Simulation summary

crystal  space group  case  theory  result
Sr6AgIn  No. 12  V_{Sr}^× center (13-fold site), 32-atom simulation cell  optB88-vdW  density of states within about 0.4 eV of the Fermi level 1.002 states/eV per atom
BaZnAlSi2  I-4m2  (100) surface, 8.9 Å film  r2SCAN+SOC  surface energy 0.7 J/m2